Calculated properties

Formula  Space group  Case  measured  Theory  Remark  Result
monoclinic Mo1 S1 Te1  #8  nanosheet, 1 monolayer  -  HSE06@PBE  doubtful  electron affinity χ 3.19 eV
rhombohedral Hf1 Si2 Ti1  #166  -  -  DFT-r2SCAN  -  N(E) within ~0.4 eV of E_F 0.222 states/eV per atom
tetragonal Ga1 N4 Sc3 (100) surface  #139  4.5 Å thick  -  DFT-HSE06  -  calculated direct band gap 2.473 eV
orthorhombic C3 Hf1 Ta2 (001) surface  #71  4.8 Å thick  -  DFT-PBEsol  -  electron work function 4.37 eV
tetragonal calcium diazenide (CaN2)  #139  substitutional C on the N site (C_N), 1 out of 16  -  MACE-MPA-0 (machine-learned potential)  -  ΔE_sub 0.00 eV
monoclinic Ba2 La1 O6 Ta1 (010) surface  #12  6.0 Å thick  -  DFT-PBEsol  -  E_vac − E_VBM 4.58 eV
1T-hafnium disulphide  -  nanosheet, thickness of 3 layers  -  PBE+D3(BJ)  -  E_vac − E_VBM 6.30 eV
cubic Nb1 Ni1 Si1  #216  substitutional Co on the Ni site (Co_Ni), 25% Co-doped  -  DFT-r2SCAN  -  N(E) within ~0.4 eV of E_F 0.656 states/eV per atom
hexagonal In3 Sr1 (0001) surface  #194  10.0 Å thick  -  PBE+D3(BJ)  doubtful: it includes the strain energy of another functional's geometry  E_surf 0.76 J m⁻²
BiSb  R3m  (11-20) surface, 8.8 Å film  -  DFT (LDA)  -  electron affinity χ 4.43 eV
hexagonal S1 Se1 Zn2  #186  -  -  PET-OMat-S (machine-learned potential)  -  cell volume per atom 21.9 A^3/atom
trigonal As2 Ga2 In1 Sb1 (11-20) surface  #156  6.4 Å thick  -  DFT-PBE  -  electron affinity χ 4.46 eV
orthorhombic copper(I) oxide (Cu2O)  #67  substitutional Cl on the O site (Cl_O), doped at 1 in 8, biaxially strained by +2.4% in the (110) plane  -  MACE-MPA-0 (machine-learned potential)  -  ΔE_sub 2.53 eV
MgZrRuIn  P4mm  (110) surface, 6.9 Å film  -  DFT-PBEsol  -  mean nearest-neighbour distance 2.753 angstrom; z_max − z_min of the slab's atomic positions 5.032 angstrom; separation of the closest pair of atoms 2.537 angstrom
Pt1 S2 Se1 Sn1 Te1  -  nanosheet  -  HSEsol  -  E_vac − E_VBM 5.44 eV
FeI3  P-31m  -  -  rev-vdW-DF2  -  a-axis lattice constant 6.810 angstrom; c-axis lattice parameter 6.233 angstrom
orthorhombic C1 N3 Nb4  #42  -  -  WC  -  N(E) within ~0.4 eV of E_F 0.347 states/eV per atom
tetragonal C1 N4 Zr5 (110) surface  #139  9.2 Å thick  -  SevenNet-l3i5 (machine-learned potential)  -  E_surf 1.26 J m⁻²
monoclinic Mo1 S4 Sn1  #12  nanosheet, 1 monolayer  -  PBE+D3(BJ)  -  E_form -0.35 eV atom⁻¹
alpha-SnO  P4/nmm  sheet, 4 layers  SnO (P4/nmm): ionisation energy 4.65 eV (film, p-type, measured in air, photoelectron spectroscopy in air)  r²SCAN+D3(BJ)  -  E_vac − E_VBM 4.28 eV
orthorhombic Si4 Ta1 Ti3  #47  neutral Ti-on-Si antisite (Ti_Si) (site 1 of 2), supercell of 32 atoms  -  DFT-PBEsol  -  N(E) within ~0.4 eV of E_F 0.646 states/eV per atom
monoclinic Cu1 Ni1 S2 Se2 (110) surface  #10  11.6 Å thick  -  SevenNet-l3i5 (machine-learned potential)  -  E_surf 0.13 J m⁻²
half-Heusler TaFeSb (110) surface  -  18.9 Å thick  -  SCAN  doubtful: it includes the strain energy of another functional's geometry  E_surf 2.36 J m⁻²
rhombohedral Pd2 Sb2 Sr1 Zr1  #160  neutral Zr-on-Sb antisite (Zr_Sb) (3-fold site), supercell of 24 atoms  -  DFT-PBEsol  doubtful: the moment doesn't fit the electron count, so bands are partly filled on this k-mesh  calculated highest occupied to lowest unoccupied eigenvalue gap 0.000 eV